Simulation summary

## ZrIn2I6 (R-3, rhombohedral), two-dimensional (2D) nanosheet, 2 layers thick
r²SCAN results
valence band maximum below the vacuum level: 5.71 eV

## RhPCl2 (P3m1, trigonal), two-dimensional (2D) nanosheet, 2 layers thick
vdW-DF2 results
remark: doubtful
valence band maximum below the vacuum level: 7.53 eV

## MgPSe3, substitutional Te impurity at the Se site (Te_{Se}) in a sheet, 1 out of 24
r2SCAN+D3(BJ) results
valence band maximum below the vacuum level: 6.15 eV

## InSn2SbTe5 (Cmc21, orthorhombic), two-dimensional (2D) nanosheet, 2 layers thick
rVV10 results
valence band maximum below the vacuum level: 4.59 eV

## Cu2GeSTe2 (100) surface (Imm2, orthorhombic), film thickness 4.2 Å
r²SCAN results
valence band maximum below the vacuum level: 4.85 eV

## Pb2O3 (001) surface (P21/c, monoclinic), film thickness 3.6 Å
LDA results
valence band maximum below the vacuum level: 5.92 eV

## Ga2AlLi3O6 (010) surface (Cm, monoclinic), film thickness 13.8 Å
HSE12 results
valence band maximum below the vacuum level: 7.26 eV

## InCuTe2 (100) surface (Pmn21, orthorhombic), film thickness 11.0 Å
HSE06 results
valence band maximum below the vacuum level: 5.15 eV